- fluorinated m-HfO2(-111) with 18.3 F/nm², reaction Hf* + 4 F* + 3 C2H6(g) → Hf vacancy + HfF(C2H5)3(g) + 3 HF(g) at a top Hf atom (originally bonded to 6 F; already out on the surface, 6.3 Å from its lattice site), rebuilt surface structure, A_cell = 1.31 nm²: r2SCAN+rVV10 (remark: this method missed its lab check on which materials etch; the surface has many rebuilt forms, and lower ones may exist; the surface is metastable, as it has a lower form) energy of the overall reaction per atom removed 10.06 eV
- HfF4(100) with one added HfF4 unit, reaction Hf* + 4 F* + 2 SiI4(g) → HfF2I2(g) + 2 SiFI3(g) at the added Hf atom (originally bonded to 6 F), 1.52 nm² cell: ωB97M-V//r2SCAN+rVV10 (remark: r2SCAN+rVV10 missed its lab check on which materials etch) energy of the overall reaction per atom removed 1.67 eV
- SnF4(001), reaction Sn* + 4 F* + 2 Si(CH3)3(OCH3)(g) → Sn vacancy + SnF2(OCH3)2(g) + 2 SiF(CH3)3(g) at a top Sn atom (originally bonded to 6 F), 1.65 nm² cell: ωB97M-V//r2SCAN+rVV10 (remark: r2SCAN+rVV10 missed its lab check on which materials etch) energy of the overall reaction per atom removed 3.73 eV